First-principles data

Q: What does SevenNet-0 (machine-learned potential) give for BaSrZr2O6 in Pmm2?
A: The volume is 15.1 Å³/atom.

Task: estimate the GGA-PBEsol result for AgCuAl in Imm2, orthorhombic.
Answer: formation energy -0.13 eV/atom

Q: What does DFT-LDA give for GaAlPSb in R3m, rhombohedral (remark: doubtful: it includes the strain energy of another functional's geometry)?
A: The formation energy is -0.19 eV/atom.

Q: What does GGA-PBE give for a neutral antimony-on-selenium antisite defect (site 2 of 2) in a sheet of BiSb3Te4Se2 (20-atom cell)?
A: The height between the outermost atoms is 7.640 Å, the mean outward shift of the defect site's first shell of neighbours is -0.017 Å and the largest shift of a host atom is 0.134 Å.

Q: What does GGA-PBEsol give for InAlSb2 in Cm, monoclinic?
A: The lattice constant a is 16.63 Å, the lattice constant b is 4.473 Å and the lattice constant c is 10.67 Å.

Q: What does PET-OMat-S (machine-learned potential) give for AgPtAu in C2/c, monoclinic?
A: The transverse speed of sound in a polycrystal is 1.447 km/s and the elastic Debye temperature is 189.5 K.

Q: What does GGA-PBEsol give for the (1 0 0) facet of InGa2N3 in Cmc21, orthorhombic (9.9 Å film)?
A: The ionization potential is 6.12 eV.

Q: What does PBE+D3(BJ) give for AsPI6 in R3, rhombohedral (remark: doubtful)?
A: The Poisson's ratio (Hill average) is 0.218.

Task: estimate the GGA-PBE result for a neutral native lead interstitial in PbSiC2 in P-4m2, tetragonal (32-atom cell, from the pure elements) (remark: doubtful).
Answer: formation energy 7.61 eV

Q: What does r2SCAN meta-GGA give for antimony incorporated on the germanium sublattice in Ca2SnGe2 in P4/mbm, tetragonal (25% Sb)?
A: The lattice constant a is 7.618 Å, the lattice constant c is 4.475 Å, the mean distance from the doped site to its nearest neighbour is 2.663 Å and the change in volume per atom is 5.822 %.

Q: What does PET-MAD-S 1.6+D3(BJ) (machine-learned potential) give for WMoSe4 in Pmmn, orthorhombic?
A: The formation energy is -0.69 eV/atom.

Task: estimate the GGA-PBEsol result for tin incorporated on the antimony sublattice in a sheet of MnBiSbTe4 (1 in 4) (remark: doubtful).
Answer: work function 4.51 eV

Task: estimate the AM05 result for gold incorporated on the iridium sublattice (site 2 of 2) in VIr3 in I4/mmm, tetragonal (1 in 24) (remark: doubtful: it includes the strain energy of another functional's geometry).
Answer: substitution energy 1.13 eV

Task: estimate the GGA-PBEsol result for the (0 0 1) facet of diamond-cubic germanium (14.4 Å film, hydrogen-capped).
Answer: surface energy relative to the bulk and H2 molecules 0.609 J/m²

Task: estimate the MACE-MPA-0+D3(BJ) (machine-learned potential) result for ZrPbGeSiO8 in I-4.
Answer: volume 10.8 Å³/atom

Q: What does r2SCAN+D3(BJ) give for MoW2VS8 in Pmm2?
A: The formation energy is -1.02 eV/atom.

Q: What does PBE+D3(BJ) give for t-tellurium (under +1% of biaxial strain in the (0001) plane)?
A: The lattice constant a is 4.353 Å and the lattice constant c is 5.899 Å.
In the lab, unstrained Te (selenium type, hexagonal, P3121) shows a = 4.457, c = 5.929 Å.

Task: estimate the GGA-PBE result for a neutral vacancy (site 1 of 8) in elemental rubidium (Rb) in P1, triclinic (24-atom cell).
Answer: mean outward shift of the defect site's first shell of neighbours -0.144 Å and largest shift of a host atom 0.469 Å

Q: What does GGA-PBEsol give for the (0001) facet of hcp copper (12.5 Å film)?
A: The surface energy is 1.62 J/m2.
Experiment gives Cu (Fm-3m) a mean surface energy of 1.7 J/m² (approximate, solid-vapour).

Q: What does r2SCAN meta-GGA give for Ge substituting for B in NaMgBO3 in C2/c (25% Ge)?
A: The lattice constant a is 5.054 Å, the lattice constant b is 8.924 Å, the lattice constant c is 5.714 Å, the mean distance from the doped site to its 3 nearest neighbours is 1.750 Å and the change in volume per atom is 8.655 %.

Q: What does PBE0+D3(BJ)-ATM give for the (1 1 0) facet of rutile titanium(IV) oxide in P42/mnm, tetragonal (6.5 Å film)?
A: The calculated smallest direct gap is 4.793 eV.
In experiments on bulk TiO2 (rutile, P42/mnm), the smallest direct gap is 3.2 eV.

Task: estimate the GGA-PBE result for vanadium incorporated on the titanium sublattice (site 1 of 2) in HfTi3O8 in P2/m, monoclinic (1 in 6).
Answer: largest spin moment on one atom 1.074 μB

Task: estimate the GGA-PBE result for the (10-10) facet of BiPd in P63/mmc, hexagonal (11.1 Å film).
Answer: density of states within about 0.2 eV of the Fermi level 0.611 states/eV per atom

Q: What does WC give for the (0 1 0) facet of Y2AlSnSi2 in C2/m, monoclinic (8.3 Å film) (remark: doubtful: it includes the strain energy of another functional's geometry)?
A: The surface energy is 1.03 J/m2.

Q: What does PET-OMat-S (machine-learned potential) give for the (1 1 0) facet of PbSn4Se5 in I4/mmm, tetragonal (12.0 Å film)?
A: The surface energy is 0.07 J/m2.

Task: estimate the GGA-PBEsol result for the (11-20) facet of molybdenum monophosphide (MoP) in P-6m2, hexagonal (9.6 Å film).
Answer: surface energy 2.72 J/m2

Q: What does PBEsol0 give for a neutral Al-on-As antisite in Al2PAs in R3m (under +1.2% of biaxial strain in the (0001) plane ({111} on the underlying cubic axes), 28-atom cell) (remark: doubtful)?
A: The calculated widest gap near the Fermi level is 1.222 eV.

Task: estimate the r2SCAN meta-GGA result for Zn substituting for Li (4-fold site) in LiH2N in C2 (1 in 8) (remark: doubtful: it includes the strain energy of another functional's geometry).
Answer: substitution energy 2.80 eV

Q: What does GGA-PBE give for Co10Ag3Pd in Pm, monoclinic?
A: The density of states within about 0.4 eV of the Fermi level is 0.993 states/eV per atom, the spin polarisation near the Fermi level is -67.22 %, the largest spin moment on one atom is 1.806 μB and the energy of mixing from Co5Pd2 and Co5Ag2 in the R-3m structure is 3.068 meV/atom.

Q: What does GGA-PBEsol give for Cs6Cu2SO in P-3m1, trigonal?
A: The volume is 45.6 Å³/atom.

Q: What does PET-OMat-S (machine-learned potential) give for the (0 0 1) facet of cassiterite (tin(IV) oxide) (8.0 Å film)?
A: The surface energy is 1.85 J/m2.

Task: estimate the DFT-LDA result for a neutral aluminum monovacancy (site 2 of 2) in LuGaAl2O6 in R3, rhombohedral (40-atom cell).
Answer: net spin moment of the cell 3.001 μB and largest spin moment on one atom 0.354 μB